Computed values

Calculations on tetragonal Al3PAs2(100) (I-4m2, No. 119) (thickness t = 9.9 Å) with HSE06@PBE yield a VBM depth below vacuum of 5.84 eV.
With LDA, we obtain for the (001) surface of BiS2 (C2/m) (13.2 Å film) (remark: doubtful: it includes the strain energy of another functional's geometry) a specific surface energy of 0.38 J/m².
With PBEsol, we obtain for monoclinic SiGeCO6 (P2, No. 3) (remark: doubtful: the cell and its end members may not have kept one structure) a ΔE_mix vs. C222 Si2GeO6 and C222 GeC2O6 of -23.71 meV/atom.
Calculations on orthorhombic MgSn5O6 (Pmm2, No. 25) with rVV10 yield a V/N of 18.6 Å^3/atom.
With LDA, we obtain for sulfur-site antimony (site 1 of 4) in orthorhombic NbMo3S8 (Pmm2, No. 25) (1-in-16 replacement) (remark: doubtful: it includes the strain energy of another functional's geometry) an energy of substitution of 2.49 eV.
Calculations on a neutral tantalum monovacancy (next to 3 S and 3 Se) in trigonal Ta2Mo2SSe7 (P3m1, No. 156) (36-site supercell, all Δμ = 0 relative to the elemental phases) with rVV10 (remark: doubtful: it includes the strain energy of another functional's geometry) yield a ΔEf of 3.43 eV.
With LDA, we obtain for an atomically thin sheet of monoclinic ZrSnSe4 (P2/m, No. 10) (layer number N = 1) a formation enthalpy of -0.75 eV/atom.
With PBEsol, we obtain for a neutral rhodium monovacancy in cubic MnRh2Ti (Fm-3m, No. 225) (32 atoms per supercell) a mean radial displacement of the defect's first coordination shell (positive outward) of -0.093 angstrom and a maximum displacement of a host atom from its unrelaxed position of 0.100 angstrom.
Calculations on the (010) surface of OsPtO4 (Cmmm) (6.4 Å film) with PBE yield a specific surface energy of 0.62 J/m².
Calculations on NbWS4 (Cm) with PBE yield a DOS within ~0.2 eV of EF of 0.448 states/eV per atom.
Calculations on the (001) surface of GeSiO4 (P21) (14.3 Å film) with HSE06@PBE yield a VBM depth below vacuum of 9.51 eV.
Calculations on aluminum-site zinc (next to 9 Al and 3 Mo) in triclinic MoAl5 (P-1, No. 2) (1-in-30 replacement) with PET-OMat-S (machine-learned potential) yield an energy of substitution of 0.40 eV.
Calculations on monoclinic Sn2GeSi11C2 (Cm, No. 8) with MACE-MPA-0 (machine-learned potential) yield a formation enthalpy of 0.28 eV/atom.
Calculations on bcc Fe(001) (Im-3m, No. 229) (thickness t = 15.6 Å) with PBE yield a net magnetization of 2.42 Bohr magnetons per atom.
With LDA, we obtain for RuP (Pnma) (remark: doubtful: it includes the strain energy of another functional's geometry) a formation enthalpy of -0.64 eV/atom.
Calculations on an atomically thin sheet of 2H-SnS2 (layer number N = 1) with PBE+D3(BJ) yield an effective mass of electrons of 0.38 m0.